1. amorphous InGaZnO$_4$ generated with a cooling rate of 270 K/ps, O atom (bonded to 1 In, 1 Ga and 2 Zn; 3.67 Å from the defect) at an O vacancy (charge 0; the missing O was bonded to 1 In and 2 Zn; nearest metals Zn at 1.7 Å, Zn at 1.7 Å, In at 2.5 Å, Ga at 3.6 Å and Zn at 3.6 Å): r2SCAN (remark: not checked against measurements; a learned potential made the glass; with the core hole its sign may differ) initial-state O 1s binding-energy shift (relative to its element's mean in the defect-free film) -0.01 eV, initial-state O 1s binding-energy shift (relative to the same atom without the defect) -0.10 eV
2. a-InGaZnO (In:Ga:Zn = 4:2:3), O atom (bonded to 2 In and 2 Ga; 3.67 Å from the defect) at interstitial H (charge -1; as a hydroxyl; nearest metals Zn at 2.3 Å, Zn at 2.5 Å, Zn at 2.7 Å, In at 2.7 Å and In at 2.8 Å): r2SCAN (remark: not checked against measurements; a learned potential made the glass; it may ionize in a larger cell; metals trap two of the electrons, and in HSE06 such forms are almost never as stable as charge +1; without the cell's charged background, about 0.2 eV higher per unit of positive charge; with the core hole its sign may differ) initial-state O 1s binding-energy shift (relative to its element's mean in the defect-free film) 0.03 eV, initial-state O 1s binding-energy shift (relative to the same atom without the defect) 0.18 eV
3. amorphous In-Ga-Zn oxide (In:Ga:Zn = 1:1:2), O atom (bonded to 1 In, 1 Ga and 2 Zn; to 1 In, 1 Ga and 1 Zn without the defect; 3.72 Å from the defect) at an O vacancy holding two H (charge 0; as two H on metals; the missing O was bonded to 2 In and 2 Zn; nearest metals Zn at 2.1 Å, Zn at 2.2 Å, In at 2.2 Å, In at 2.5 Å and Zn at 3.5 Å): r2SCAN (remark: not checked against measurements; a learned potential made the glass; with the core hole its sign may differ) initial-state O 1s binding-energy shift (relative to its element's mean in the defect-free film) -0.26 eV, initial-state O 1s binding-energy shift (relative to the same atom without the defect) 0.04 eV
4. a-InGaZnO (In:Ga:Zn = 3:1:2), O atom (bonded to 3 In; 2.08 Å from the defect) at interstitial H (charge -1; as a hydroxyl; nearest metals Zn at 2.3 Å, In at 2.4 Å, In at 2.7 Å, In at 2.8 Å and In at 3.0 Å): r2SCAN (remark: not checked against measurements; a learned potential made the glass; metals trap two of the electrons, and in HSE06 such forms are almost never as stable as charge +1; includes a lasting rearrangement of the glass; without the cell's charged background, about 0.2 eV higher per unit of positive charge; with the core hole its sign may differ) initial-state O 1s binding-energy shift (relative to its element's mean in the defect-free film) -0.10 eV, initial-state O 1s binding-energy shift (relative to the same atom without the defect) 0.34 eV
5. a-InGaZnO (In:Ga:Zn = 4:1:1), O atom (bonded to 2 In and 1 Ga; 3.12 Å from the defect) at interstitial H (charge -1; as a hydroxyl; nearest metals Zn at 2.3 Å, Ga at 2.5 Å, In at 2.5 Å, Zn at 2.7 Å and Ga at 2.8 Å): r2SCAN (remark: not checked against measurements; a learned potential made the glass; it may ionize in a larger cell; metals trap two of the electrons, and in HSE06 such forms are almost never as stable as charge +1; without the cell's charged background, about 0.2 eV higher per unit of positive charge; with the core hole its sign may differ) initial-state O 1s binding-energy shift (relative to its element's mean in the defect-free film) 0.19 eV, initial-state O 1s binding-energy shift (relative to the same atom without the defect) 0.01 eV
6. a-InGaZnO (In:Ga:Zn = 1:2:1), O atom (bonded to 2 In and 1 Ga; 3.52 Å from the defect) at interstitial H (charge +1; as a hydroxyl; nearest metals Zn at 2.4 Å, Ga at 2.4 Å, In at 2.4 Å, Ga at 2.8 Å and In at 2.8 Å): r2SCAN (remark: not checked against measurements; a learned potential made the glass; without the cell's charged background, about 0.2 eV higher per unit of positive charge; with the core hole its sign may differ) initial-state O 1s binding-energy shift (relative to its element's mean in the defect-free film) -0.29 eV, initial-state O 1s binding-energy shift (relative to the same atom without the defect) 0.10 eV
7. a-InGaZnO (In:Ga:Zn = 1:3:2), O atom (bonded to 2 Ga and 1 Zn; 2.52 Å from the defect) at an O vacancy holding one H (charge -1; as H on metal; the missing O was bonded to 1 In and 2 Ga; nearest metals Ga at 1.5 Å, Ga at 1.7 Å, In at 2.7 Å, Zn at 3.1 Å and In at 3.5 Å): r2SCAN (remark: not checked against measurements; a learned potential made the glass; metals trap two of the electrons, and in HSE06 such forms are almost never as stable as charge +1; without the cell's charged background, about 0.2 eV higher per unit of positive charge; with the core hole its sign may differ) initial-state O 1s binding-energy shift (relative to its element's mean in the defect-free film) 0.13 eV, initial-state O 1s binding-energy shift (relative to the same atom without the defect) -0.53 eV